{"compound": "amorphous Si2N2O (1.7 NH2/nm², 3.4 OH/nm², 3.4 NH/nm²)", "system": "SnCl4 adsorbed, 1.18 nm² cell, gas at 10 Pa", "method": "transition-state theory on rev-vdW-DF2//r2SCAN+rVV10", "remark": "not checked against measurements; one patch of a glass that a learned potential made; the slab has a lower form", "log10 of the fractional coverage of physisorbed or chemisorbed intact molecules in equilibrium with the gas at 250 °C, not counting reactions": -4.8}
{"compound": "Si(100)-(2×1):H with one H per dimer atom", "system": "GeCl4 adsorbed, 1.18 nm² cell, gas at 10 Pa", "method": "transition-state theory on ωB97M-V//r2SCAN+rVV10", "remark": "not checked against measurements", "log10 of the fractional coverage of physisorbed or chemisorbed intact molecules in equilibrium with the gas at 250 °C, not counting reactions": -8.5}
{"compound": "bare Ru(0001) surface", "system": "tricarbonyl(trimethylenemethane)ruthenium adsorbed on a full inhibitor layer of isopropanol (bound by iPrOH → C3H7O* + ½ H2; 3.8 per nm²), 1.57 nm² cell, gas at 10 Pa", "method": "transition-state theory on optB88-vdW//r2SCAN+rVV10", "remark": "not checked against measurements; it binds more strongly between the inhibitors; with estimated vibrations", "log10 of the fractional coverage of physisorbed or chemisorbed intact molecules in equilibrium with the gas at 250 °C, not counting reactions": -8.8}
{"compound": "bare Pt(111) surface", "system": "(dimethylamino)trimethylsilane adsorbed, 1.07 nm² cell, gas at 10 Pa", "method": "transition-state theory on rev-vdW-DF2//r2SCAN+rVV10", "remark": "this method missed its lab check on desorption; its electronic state is in doubt", "log10 of the fractional coverage of physisorbed or chemisorbed intact molecules in equilibrium with the gas at 250 °C, not counting reactions": -3.4}
{"compound": "amorphous Al2O3 surface with an OH density of 7.2 nm⁻²", "system": "HfCl4 adsorbed on a full inhibitor layer of acetic acid (bound by AcOH + OH* → C2H3O2* + H2O; 5.4 per nm²), less one molecule per cell,, 1.11 nm² cell, gas at 10 Pa", "method": "transition-state theory on optB88-vdW//r2SCAN+rVV10", "remark": "not checked against measurements; one patch of a glass that a learned potential made; the reference layer relaxed to a lower form; the slab has a lower form; with estimated vibrations", "log10 of the fractional coverage of physisorbed or chemisorbed intact molecules in equilibrium with the gas at 250 °C, not counting reactions": 0.0}
{"compound": "methylated amorphous SiO2 (a model of SiOCH), with 2.8 Si-CH3 and 1.4 OH per nm²", "system": "C6H6 adsorbed, 1.45 nm² cell, gas at 10 Pa", "method": "transition-state theory on rev-vdW-DF2//r2SCAN+rVV10", "remark": "not checked against measurements; one patch of a glass that a learned potential made; the slab may have a lower form", "log10 of the fractional coverage of physisorbed or chemisorbed intact molecules in equilibrium with the gas at 250 °C, not counting reactions": -6.6}
{"compound": "bare Cu(111) surface", "system": "RuO4 adsorbed on a full inhibitor layer of trichloro(propyl)silane (bound by Si(nPr)Cl3 → SiC3H7Cl2* + Cl*; 2.0 per nm²), 1.48 nm² cell, gas at 10 Pa", "method": "transition-state theory on rev-vdW-DF2//r2SCAN+rVV10", "remark": "not checked against measurements; it binds more strongly between the inhibitors; with estimated vibrations", "log10 of the fractional coverage of physisorbed or chemisorbed intact molecules in equilibrium with the gas at 250 °C, not counting reactions": -7.1}
{"compound": "bare Mo(110) surface", "system": "triethylaluminium adsorbed, 1.12 nm² cell, gas at 10 Pa", "method": "transition-state theory on optB88-vdW//r2SCAN+rVV10", "remark": "not checked against measurements", "log10 of the fractional coverage of physisorbed or chemisorbed intact molecules in equilibrium with the gas at 250 °C, not counting reactions": 0.0}
{"compound": "amorphous Si3N4 with 4.3 NH2 and 4.3 NH per nm²", "system": "GeCl4 adsorbed, 1.16 nm² cell, gas at 10 Pa", "method": "transition-state theory on optB88-vdW//r2SCAN+rVV10", "remark": "not checked against measurements; includes a surface proton's move; one patch of a glass that a learned potential made; the slab has a lower form", "log10 of the fractional coverage of physisorbed or chemisorbed intact molecules in equilibrium with the gas at 250 °C, not counting reactions": -2.6}
{"compound": "Cu2O(100) with 5.6 bridging OH/nm² (model of native copper oxide)", "system": "HfCl4 adsorbed on a full inhibitor layer of 3-hexyne (bound by hexyne + H* → C6H11*; 2.8 per nm²), less one molecule per cell,, 1.43 nm² cell, gas at 10 Pa", "method": "transition-state theory on r2SCAN+rVV10", "remark": "not checked against measurements; with estimated vibrations", "log10 of the fractional coverage of physisorbed or chemisorbed intact molecules in equilibrium with the gas at 250 °C, not counting reactions": -0.1}
{"compound": "amorphous WO3 surface bearing 4.1 OH groups per square nanometer, a model of the native oxide on W metal", "system": "MoOCl4 adsorbed, 1.46 nm² cell, gas at 10 Pa", "method": "transition-state theory on r2SCAN+rVV10", "remark": "not checked against measurements; one patch of a glass that a learned potential made", "log10 of the fractional coverage of physisorbed or chemisorbed intact molecules in equilibrium with the gas at 250 °C, not counting reactions": -4.6}
{"compound": "amorphous InGaZnO4 surface with an OH density of 6.9 nm⁻²", "system": "bis(ethylcyclopentadienyl)ruthenium adsorbed, 1.16 nm² cell, gas at 10 Pa", "method": "transition-state theory on rev-vdW-DF2//r2SCAN+rVV10", "remark": "not checked against measurements; crowded by its periodic images; one patch of a glass that a learned potential made; the slab has a lower form", "log10 of the fractional coverage of physisorbed or chemisorbed intact molecules in equilibrium with the gas at 250 °C, not counting reactions": -4.5}
{"compound": "bare TiN(100)", "system": "(cyclopentadienyl)indium adsorbed, 1.16 nm² cell, gas at 10 Pa", "method": "transition-state theory on rev-vdW-DF2//r2SCAN+rVV10", "remark": "not checked against measurements; its electronic state is in doubt", "log10 of the fractional coverage of physisorbed or chemisorbed intact molecules in equilibrium with the gas at 250 °C, not counting reactions": -6.4}
{"compound": "wurtzite CoO(0001) with 5.7 bridging OH per nm² (a model of cobalt's native oxide)", "system": "tetrakis(dimethylamido)hafnium adsorbed on a full inhibitor layer of acetic acid (bound by AcOH + OH* → C2H3O2* + H2O; 5.7 per nm²), 1.40 nm² cell, gas at 10 Pa", "method": "transition-state theory on HSE06-D3(BJ)//r2SCAN+rVV10", "remark": "not checked against measurements; with estimated vibrations", "log10 of the fractional coverage of physisorbed or chemisorbed intact molecules in equilibrium with the gas at 250 °C, not counting reactions": -11.0}
{"compound": "bare W(110)", "system": "bis(cyclopentadienyl)dimethylhafnium adsorbed on a full inhibitor layer of butanethiol (bound by BuSH → C4H9* + S* + ½ H2; 2.7 per nm²), 1.48 nm² cell, gas at 10 Pa", "method": "transition-state theory on optB88-vdW//r2SCAN+rVV10", "remark": "not checked against measurements; with estimated vibrations", "log10 of the fractional coverage of physisorbed or chemisorbed intact molecules in equilibrium with the gas at 250 °C, not counting reactions": -5.5}
{"compound": "hydroxylated monoclinic ZrO2(-111), with 4.5 bridging OH per nm²", "system": "tricarbonyl(trimethylenemethane)ruthenium adsorbed on a full inhibitor layer of acetic acid (bound by AcOH + OH* → C2H3O2* + H2O; 4.5 per nm²), 1.33 nm² cell, gas at 10 Pa", "method": "transition-state theory on ωB97M-V//r2SCAN+rVV10", "remark": "not checked against measurements; with estimated vibrations", "log10 of the fractional coverage of physisorbed or chemisorbed intact molecules in equilibrium with the gas at 250 °C, not counting reactions": -6.1}
{"compound": "amorphous Ta2O5 with 4.7 OH per nm²", "system": "Mo(CO)6 adsorbed, 1.27 nm² cell, gas at 10 Pa", "method": "transition-state theory on HSE06-D3(BJ)//r2SCAN+rVV10", "remark": "not checked against measurements; one patch of a glass that a learned potential made; the slab has a lower form", "log10 of the fractional coverage of physisorbed or chemisorbed intact molecules in equilibrium with the gas at 250 °C, not counting reactions": -4.6}
{"compound": "bare Co(0001) surface", "system": "tetrakis(dimethylamido)hafnium adsorbed on a full inhibitor layer of aniline (bound by aniline → C6H6N* + ½ H2; 2.0 per nm²), less one molecule per cell,, 1.47 nm² cell, gas at 10 Pa", "method": "transition-state theory on r2SCAN+rVV10", "remark": "not checked against measurements; it binds more strongly between the inhibitors; rates may be too high at low temperature; with estimated vibrations", "log10 of the fractional coverage of physisorbed or chemisorbed intact molecules in equilibrium with the gas at 250 °C, not counting reactions": -4.0}
{"compound": "amorphous HfO2 surface with an OH density of 6.7 nm⁻²", "system": "tetrakis(ethylmethylamido)hafnium adsorbed on a full inhibitor layer of trimethoxy(propyl)silane (bound by Si(nPr)(OMe)3 + H* → SiC5H13O2* + CH4O; 2.5 per nm²), 1.19 nm² cell, gas at 10 Pa", "method": "transition-state theory on ωB97M-V//r2SCAN+rVV10", "remark": "not checked against measurements; one patch of a glass that a learned potential made; with estimated vibrations", "log10 of the fractional coverage of physisorbed or chemisorbed intact molecules in equilibrium with the gas at 250 °C, not counting reactions": -9.3}
{"compound": "Si0.5Ge0.5(100)-(2×1), with one H on each dimer atom", "system": "PH3 adsorbed, 1.22 nm² cell, gas at 10 Pa", "method": "transition-state theory on ωB97M-V//r2SCAN+rVV10", "remark": "not checked against measurements; one random arrangement of the alloy", "log10 of the fractional coverage of physisorbed or chemisorbed intact molecules in equilibrium with the gas at 250 °C, not counting reactions": -7.8}
{"compound": "OH-passivated 4H-SiC(0001) (one Si–OH bond per topmost Si)", "system": "HfCl4 adsorbed, 0.98 nm² cell, gas at 10 Pa", "method": "transition-state theory on HSE06-D3(BJ)//r2SCAN+rVV10", "remark": "not checked against measurements; on the hexagonally stacked one of this polytype's two terraces", "log10 of the fractional coverage of physisorbed or chemisorbed intact molecules in equilibrium with the gas at 250 °C, not counting reactions": -2.2}
{"compound": "pristine C54-TiSi2(001)", "system": "tetrakis(dimethylamido)hafnium adsorbed on a full inhibitor layer of 3-hexyne (bound by hexyne → C6H9* + H*; 2.6 per nm²), less one molecule per cell,, 1.57 nm² cell, gas at 10 Pa", "method": "transition-state theory on r2SCAN+rVV10", "remark": "not checked against measurements; the slab has a lower form; with estimated vibrations", "log10 of the fractional coverage of physisorbed or chemisorbed intact molecules in equilibrium with the gas at 250 °C, not counting reactions": -2.1}
{"compound": "bare (110) face of NiAl", "system": "Mo(CO)6 adsorbed, 0.92 nm² cell, gas at 10 Pa", "method": "transition-state theory on r2SCAN+rVV10", "remark": "not checked against measurements", "log10 of the fractional coverage of physisorbed or chemisorbed intact molecules in equilibrium with the gas at 250 °C, not counting reactions": -6.7}